Simulation summary

1. GaAlSb2 in R3m, (11-20) surface, 8.7 Å film: LDA electron affinity χ 4.2 eV
2. Al2PAs in R3m, (11-20) surface, 5.9-Å-thick slab: PBE ionization energy 5.5 eV
3. TaNbFe4Al2 in R-3m: PBE V/N 13 A^3/atom
4. Sb2Te3, sheet, under -2% of biaxial strain in its plane: HSE03 ionization energy 5.0 eV
5. ScGa2Al3N6 in Cm: LDA electron effective mass 0.44 m0
6. SiO2 in Pna21, neutral O vacancy (site 2 of 2), 24-atom cell: HSEsol computed largest energy gap near the Fermi level 6.940 eV, computed gap between the highest occupied and lowest unoccupied levels 6.940 eV; vs observed: undoped SiO2 (quartz, P3121): band gap 9.0 eV (approximate)
7. LiYAgP2 in P2/m: PBEsol lattice constant a 3.849 Å, b-axis length 3.911 Å, lattice parameter c 5.532 Å
8. skutterudite CeOs4P12, substitutional germanium on the phosphorus site (Ge_P), substituted fraction x = 1/24: LDA (remark: doubtful) computed gap between the highest occupied and lowest unoccupied levels 0.000 eV